| crystal | space group | case | theory | result |
|---|---|---|---|---|
| FeAlGe | P4/nmm, #129 | +4.5% shear strain between [110] and [001] | PET-OMat-S (machine-learned potential) | E_strain 5.402 meV/atom; τ 2.677 GPa |
| TlF | P4/nmm | at 1.5 GPa | LDA | calculated minimum vertical band gap 2.528 eV |
| MnSiO3 | R-3, #148 | - | PBEsol+SOC | calculated VBM–CBM gap 2.22 eV |
| Ni3Sn | P63/mmc | - | PBEsol | DOS within ~0.2 eV of EF 0.599 states/eV per atom; energy relative to the Pm-3m phase 0.61 meV/atom |